Computed values

1. SmAuBi2 (space group P4/nmm, tetragonal): r2SCAN+rVV10 (remark: 4f moments left out) magnetic moment 0.00 μB per atom
2. CaMgPb (space group P4/nmm): PBE magnetic moment 0.00 μB per atom
3. P3NS3 (space group R3, rhombohedral): r2SCAN+rVV10 magnetic moment 0.00 μB per atom
4. GeHCl3 (space group P6_3, hexagonal): rev-vdW-DF2 magnetic moment 0.00 μB per atom
5. ThRuP (space group I4_1md, tetragonal): r2SCAN magnetic moment 0.00 μB per atom
6. Li3TlTiSe4 (space group R3m, rhombohedral): r2SCAN magnetic moment 0.00 μB per atom
7. CaPbSn (space group R3m): r2SCAN magnetic moment 0.00 μB per atom
8. ordered KZnSb0.5P0.5 (space group Pmm2, orthorhombic): r2SCAN magnetic moment 0.00 μB per atom
9. TaTe4I (space group P-1, triclinic): r2SCAN+D4 magnetic moment 0.00 μB per atom
10. LiY3SiSe7 (space group P63): r2SCAN+rVV10 magnetic moment 0.00 μB per atom
11. Na2CaTeI2 (space group I4/mmm): r2SCAN+rVV10 magnetic moment 0.00 μB per atom
12. Sr2LaN2 (space group P-3m1, trigonal): r2SCAN magnetic moment 0.00 μB per atom